Simulation summary

[r²SCAN] DyNiSb2 (P4/nmm), (001) surface, another cut, no spin: surface energy γ = 0.84 J m⁻²
[r2SCAN+rVV10] WSbI (P63mc), (11-21) surface plane (remark: may be polar): surface energy γ = 0.33 J m⁻²
[r²SCAN] TaP (I41md), (107) surface: surface energy γ = 2.64 J m⁻²
[r²SCAN] Ca2Zr3C2O3 (R-3m), (10-17) surface plane: surface energy γ = 1.50 J m⁻²
[r²SCAN] ZnSnF4 (Pnna), (001) surface plane: surface energy γ = 0.28 J m⁻²
[r²SCAN] TaFe2Ru9Ga2Al4 (C2/m), (100) surface plane: surface energy γ = 2.66 J m⁻²
[r²SCAN] Lu2Sc2SiBiTe2 (R-3m), (01-18) surface: surface energy γ = 0.57 J m⁻²
[r²SCAN] LuBO3 (C2/c), (30-1) surface: surface energy γ = 0.81 J m⁻²
[r2SCAN+rVV10] Mg5Ag5Sb (P3m1), (11-20) surface plane: surface energy γ = 0.96 J m⁻²
[r²SCAN] NiPtS2 (Pmna), (111) surface plane, no spin: surface energy γ = 0.82 J m⁻²
[r²SCAN] TlSbP2S6 (P21), (001) surface plane: surface energy γ = 0.18 J m⁻²
[r2SCAN+rVV10] Rb6PdGe4Cl24 (C2/m), (100) surface plane (remark: perhaps lowered by a distortion): surface energy γ = 0.15 J m⁻²
[r²SCAN] LaAl2Si2 (P-3m1), (0001) surface: surface energy γ = 0.90 J m⁻²
[r²SCAN] Sc4ZrAu5 (C2/m), (100) surface plane: surface energy γ = 1.28 J m⁻²
[r²SCAN] rock-salt LaO (Fm-3m), (111) surface: surface energy γ = 1.14 J m⁻²
[r²SCAN] Ca4Sc2Pb2CO (P4/mmm), (110) surface plane: surface energy γ = 1.07 J m⁻²
[r²SCAN] Ta5GaSn2 (I4/mcm), (210) surface plane: surface energy γ = 2.10 J m⁻²
[r²SCAN] Ni3CdZn2Al12 (I41/amd), (114) surface, no spin: surface energy γ = 1.30 J m⁻²
[r²SCAN] Hf2NbAl (Cmcm), (111) surface plane: surface energy γ = 2.20 J m⁻²
[r2SCAN+rVV10] ordered K2Te1.5S1.5 (P1), (1-11) surface plane: surface energy γ = 0.29 J m⁻²
[r²SCAN] Na2GaAlSn4 (P21), (110) surface plane (remark: may be polar): surface energy γ = 0.65 J m⁻²
[r²SCAN] Sc3B4O (R-3m), (01-15) surface plane: surface energy γ = 2.35 J m⁻²
[r2SCAN+rVV10] ordered Mg0.5Cd0.5I2 (I-4), (100) surface plane: surface energy γ = 0.27 J m⁻²
[r2SCAN+rVV10] CuGaTeSe (Cc), (22-3) surface plane: surface energy γ = 0.58 J m⁻²